Calculations on C8H5O4⁻ = C8H4O4²⁻ + H⁺ in water (ligand, in any protonation state: phthalate) with LC-ωPBE-D3(BJ)/SMD//B3LYP-D4 with no outer waters and a literature proton hydration energy (remark: the same calculation in ωB97M-V/SMD missed its lab check; the method's mean absolute error on like measurements is 3.8 log units) yield a pK_a at 25 °C of 7.7. With LC-ωPBE-D3(BJ)/SMD//B3LYP-D4 with no outer waters and a literature proton hydration energy, we obtain for the formation of the [HfF3(OH)2(H2O)]⁻ anion by H⁺ release from aqueous [HfF3(OH)(H2O)2] (remark: the same calculation in ωB97M-V/SMD missed its lab check; the method's mean absolute error on like measurements is 4.1 log units) a pK_a at 25 °C of 6.5. Calculations on the loss of H⁺ from the C3H8NO2⁺ cation to give neutral C3H7NO2 in water (ligand, in any protonation state: β-alaninate) with r2SCAN-D4/SMD//B3LYP-D4 with no outer waters and a literature proton hydration energy (remark: the same calculation in ωB97M-V/SMD missed its lab check; the method's mean absolute error on like measurements is 3.4 log units) yield a pK_a at 25 °C of 4.5. Calculations on C4H6NO4⁻ = C4H5NO4²⁻ + H⁺ in water (ligand, in any protonation state: L-aspartate) with LC-ωPBE-D3(BJ)/SMD//B3LYP-D4 with no outer waters and a literature proton hydration energy (remark: the same calculation in ωB97M-V/SMD missed its lab check; the method's mean absolute error on like measurements is 3.8 log units) yield a pK_a at 25 °C of 14.8. With DLPNO-CCSD(T)/CBS//B3LYP-D4 plus ωB97M-V/SMD solvation with no outer waters and a literature proton hydration energy, we obtain for the acid dissociation [AsO2(HO2)(OH)]⁻ ⇌ [AsO3(HO2)]²⁻ + H⁺ in aqueous solution (ligand, in any protonation state: peroxide) (remark: the same calculation in ωB97M-V/SMD missed its lab check; the method's mean absolute error on like measurements is 4.4 log units) a pK_a at 25 °C of 13.4. Calculations on the formation of the [PtCl2(OH)(H2O)]⁻ anion by H⁺ release from aqueous [PtCl2(H2O)2] with ωB97M-V/SMD//B3LYP-D4 with 12 explicit outer waters plus a DLPNO-CCSD(T) correction found without them (remark: the same calculation in ωB97M-V/SMD missed its lab check; the method's mean absolute error on like measurements is 1.9 log units) yield a pK_a at 25 °C of 5.3. Calculations on the aqueous equilibrium C7H5NO4 ⇌ C7H4NO4⁻ + H⁺ (ligand, in any protonation state: dipicolinate) with ωB97M-V/SMD//B3LYP-D4 with no outer waters and a literature proton hydration energy (remark: this method missed its lab check; the method's mean absolute error on like measurements is 3.0 log units) yield a pK_a at 25 °C of 1.2 and a standard Gibbs free energy change for the reaction at 25 °C of 6.6 kJ mol⁻¹. Calculations on the formation of the [NbOCl2(OH)2(H2O)]⁻ anion by H⁺ release from aqueous [NbOCl2(OH)(H2O)2] with r2SCAN-D4/SMD//B3LYP-D4 with 12 explicit outer waters (remark: the same calculation in ωB97M-V/SMD missed its lab check; the method's mean absolute error on like measurements is 2.6 log units) yield a pK_a at 25 °C of 1.9. With ωB97M-V/SMD//B3LYP-D4 with 12 explicit outer waters, we obtain for the aqueous deprotonation with ligand loss [Zn(C2H3O2)(H2O)5]⁺ → [Zn(C2H3O2)(OH)(H2O)3] + H2O + H⁺ (ligand, in any protonation state: acetate) (remark: this method missed its lab check; the method's mean absolute error on like measurements is 1.6 log units) a pK_a at 25 °C of 9.0 and a standard Gibbs free energy change for the reaction at 25 °C of 51.1 kJ mol⁻¹. With ωB97M-V/C-PCM//B3LYP-D4 with no outer waters and a literature proton hydration energy, we obtain for the reaction [Ag(C3H4N2)(H2O)3]⁺ ⇌ [Ag(C3H4N2)(OH)] + 2 H2O + H⁺ in aqueous solution (ligand, in any protonation state: pyrazole) (remark: the same calculation in ωB97M-V/SMD missed its lab check) a pK_a at 25 °C of 9.2. With r2SCAN-D4/SMD//B3LYP-D4 with no outer waters and a literature proton hydration energy, we obtain for the formation of the [BF2(OH)2]⁻ anion by H⁺ release from aqueous [BF2(OH)(H2O)] (remark: the same calculation in ωB97M-V/SMD missed its lab check; the method's mean absolute error on like measurements is 4.0 log units) a pK_a at 25 °C of -0.2. Calculations on FeF2(H2O)4(aq) = FeF2(OH)(H2O)⁻ + 2 H2O + H⁺ with PBE0-D3(BJ)/SMD//B3LYP-D4 with no outer waters and a literature proton hydration energy (remark: the same calculation in ωB97M-V/SMD missed its lab check; the method's mean absolute error on like measurements is 4.1 log units) yield a pK_a at 25 °C of 14.1. Calculations on the aqueous equilibrium C5H2F6O2 ⇌ C5HF6O2⁻ + H⁺ (ligand, in any protonation state: hexafluoroacetylacetonate) with r2SCAN-D4/SMD//B3LYP-D4 with no outer waters and a literature proton hydration energy (remark: the same calculation in ωB97M-V/SMD missed its lab check; the method's mean absolute error on like measurements is 3.4 log units) yield a pK_a at 25 °C of 0.3. With ωB97M-V/SMD//B3LYP-D4 with 12 explicit outer waters, we obtain for the reaction [In(C2H4NO2)(H2O)4]²⁺ ⇌ [In(C2H4NO2)(OH)(H2O)3]⁺ + H⁺ in aqueous solution (ligand, in any protonation state: glycinate) (remark: this method missed its lab check; the method's mean absolute error on like measurements is 1.6 log units) a pK_a at 25 °C of 3.6 and a standard Gibbs free energy change for the reaction at 25 °C of 20.8 kJ mol⁻¹. With PBE0-D3(BJ)/SMD//B3LYP-D4 with no outer waters and a literature proton hydration energy, we obtain for the aqueous equilibrium [In(C3H3O4)(H2O)5]²⁺ ⇌ [In(C3H2O4)(H2O)4]⁺ + H2O + H⁺ (ligand, in any protonation state: malonate) (remark: the same calculation in ωB97M-V/SMD missed its lab check; the method's mean absolute error on like measurements is 4.1 log units) a pK_a at 25 °C of 0.3. With ωB97M-V/SMD//B3LYP-D4 with 12 explicit outer waters plus a DLPNO-CCSD(T) correction found without them, we obtain for the acid dissociation equilibrium C3H4N2 ⇌ H⁺ + C3H3N2⁻ in aqueous solution (ligand, in any protonation state: imidazole) (remark: the method's mean absolute error on like measurements is 1.0 log units) a pK_a at 25 °C of 15.3. Calculations on the aqueous equilibrium [Ni(C2H3O2)(H2O)5]⁺ ⇌ [Ni(C2H3O2)(OH)(H2O)4] + H⁺ (ligand, in any protonation state: acetate) with PBE0-D3(BJ)/SMD//B3LYP-D4 with no outer waters and a literature proton hydration energy (remark: the same calculation in ωB97M-V/SMD missed its lab check; the method's mean absolute error on like measurements is 4.1 log units) yield a pK_a at 25 °C of 13.7. With ωB97M-V/C-PCM//B3LYP-D4 with no outer waters and a literature proton hydration energy, we obtain for the aqueous equilibrium [Ce(NH3)(H2O)8]⁴⁺ ⇌ [Ce(NH3)(OH)(H2O)7]³⁺ + H⁺ (remark: the same calculation in ωB97M-V/SMD missed its lab check) a pK_a at 25 °C of -18.5. With ωB97M-V/SMD//B3LYP-D4 with no outer waters and a literature proton hydration energy, we obtain for the aqueous equilibrium [Ru(C2H4NO2)(H2O)4]²⁺ ⇌ [Ru(C2H4NO2)(OH)(H2O)3]⁺ + H⁺ (ligand, in any protonation state: glycinate) (remark: this method missed its lab check; the method's mean absolute error on like measurements is 4.1 log units) a pK_a at 25 °C of -3.4 and a standard Gibbs free energy change for the reaction at 25 °C of -19.4 kJ mol⁻¹. With ωB97M-V/SMD//B3LYP-D4 with 12 explicit outer waters, we obtain for the reaction [Rh(OH)(H2O)5]²⁺ ⇌ [Rh(OH)2(H2O)4]⁺ + H⁺ in aqueous solution (remark: this method missed its lab check; the method's mean absolute error on like measurements is 1.6 log units) a pK_a at 25 °C of 4.7 and a standard Gibbs free energy change for the reaction at 25 °C of 27.0 kJ mol⁻¹. With r2SCAN-D4/SMD//B3LYP-D4 with 12 explicit outer waters, we obtain for the ionization equilibrium [VOCl2(H2O)3]⁺ ⇌ H⁺ + [VOCl2(OH)(H2O)2] in aqueous media (remark: the same calculation in ωB97M-V/SMD missed its lab check; the method's mean absolute error on like measurements is 2.6 log units; a species may have a lower form) a pK_a at 25 °C of -5.5. With r2SCAN-D4/SMD//B3LYP-D4 with no outer waters and a literature proton hydration energy, we obtain for the proton dissociation step [In(C2H3N3)(H2O)5]^3+ <=> [In(C2H3N3)(OH)(H2O)4]^2+ + H^+ in water (ligand, in any protonation state: 1,2,4-triazole) (remark: the same calculation in ωB97M-V/SMD missed its lab check; the method's mean absolute error on like measurements is 4.0 log units) a pK_a at 25 °C of -0.8. Calculations on the loss of H⁺ from the CH4N5⁺ cation to give neutral CH3N5 in water (ligand, in any protonation state: 5-aminotetrazolate) with ωB97M-V/SMD//B3LYP-D4 with 12 explicit outer waters (remark: the method's mean absolute error on like measurements is 1.1 log units; a structure keeps a stray imaginary mode) yield a pK_a at 25 °C of 0.5 and a standard Gibbs free energy change for the reaction at 25 °C of 3.0 kJ mol⁻¹. With ωB97M-V/SMD//B3LYP-D4 with 12 explicit outer waters, we obtain for the aqueous equilibrium [Ce(HO2)(H2O)7]³⁺ ⇌ [Ce(O2)(H2O)6]²⁺ + H2O + H⁺ (ligand, in any protonation state: peroxide) (remark: this method missed its lab check; the method's mean absolute error on like measurements is 1.6 log units) a pK_a at 25 °C of 1.8 and a standard Gibbs free energy change for the reaction at 25 °C of 10.3 kJ mol⁻¹. Calculations on the acid dissociation [TaO(OH)4(H2O)]⁻ ⇌ [TaO(OH)5]²⁻ + H⁺ in aqueous solution with PBE0-D3(BJ)/SMD//B3LYP-D4 with no outer waters and a literature proton hydration energy (remark: the same calculation in ωB97M-V/SMD missed its lab check; the method's mean absolute error on like measurements is 4.1 log units) yield a pK_a at 25 °C of 16.4. Calculations on the aqueous equilibrium [Al(OH)(H2O)5]²⁺ ⇌ [Al(OH)2(H2O)3]⁺ + H2O + H⁺ with ωB97M-V/SMD//B3LYP-D4 with 12 explicit outer waters plus a DLPNO-CCSD(T) correction found without them (remark: the same calculation in ωB97M-V/SMD missed its lab check; the method's mean absolute error on like measurements is 1.9 log units) yield a pK_a at 25 °C of 7.0. With DLPNO-CCSD(T)/CBS//B3LYP-D4 plus ωB97M-V/SMD solvation with no outer waters and a literature proton hydration energy, we obtain for the aqueous equilibrium C6H11N3O2²⁺ ⇌ C6H10N3O2⁺ + H⁺ (ligand, in any protonation state: L-histidinate) (remark: the same calculation in ωB97M-V/SMD missed its lab check; the method's mean absolute error on like measurements is 3.2 log units) a pK_a at 25 °C of -0.2. Calculations on the loss of H⁺ from the C3H8NO3⁺ cation to give neutral C3H7NO3 in water (ligand, in any protonation state: L-serinate) with ωB97M-V/SMD//B3LYP-D4 with 12 explicit outer waters (remark: the method's mean absolute error on like measurements is 1.1 log units) yield a pK_a at 25 °C of 2.8 and a standard Gibbs free energy change for the reaction at 25 °C of 15.9 kJ mol⁻¹. With r2SCAN-D4/SMD//B3LYP-D4 with 12 explicit outer waters, we obtain for aqueous dissociation ([Ru(C2HO4)(H2O)5]^2+ = [Ru(C2O4)(H2O)4]^+ + H2O + H^+) (ligand, in any protonation state: oxalate) (remark: the same calculation in ωB97M-V/SMD missed its lab check; the method's mean absolute error on like measurements is 2.6 log units; a structure keeps a stray imaginary mode) a pK_a at 25 °C of -4.0. With ωB97M-V/SMD//B3LYP-D4 with no outer waters and a literature proton hydration energy, we obtain for the aqueous equilibrium [PtCl3(OH)(H2O)2] ⇌ [PtCl3(OH)2(H2O)]⁻ + H⁺ (remark: this method missed its lab check; the method's mean absolute error on like measurements is 4.1 log units; a species may have a lower form) a pK_a at 25 °C of -0.4 and a standard Gibbs free energy change for the reaction at 25 °C of -2.4 kJ mol⁻¹. With PBE0-D3(BJ)/SMD//B3LYP-D4 with 12 explicit outer waters, we obtain for the formation of the [Cu(SO4)(OH)(H2O)4]⁻ anion by H⁺ release from aqueous [Cu(SO4)(H2O)5] (ligand, in any protonation state: sulfate) (remark: the same calculation in ωB97M-V/SMD missed its lab check; the method's mean absolute error on like measurements is 2.2 log units) a pK_a at 25 °C of 5.4. Calculations on the aqueous equilibrium [Al(C2H6O7P2)(H2O)5]⁺ ⇌ [Al(C2H5O7P2)(H2O)4] + H2O + H⁺ (ligand, in any protonation state: 1-hydroxyethane-1,1-diphosphonate) with ωB97M-V/C-PCM//B3LYP-D4 with no outer waters and a literature proton hydration energy (remark: the same calculation in ωB97M-V/SMD missed its lab check) yield a pK_a at 25 °C of -6.1.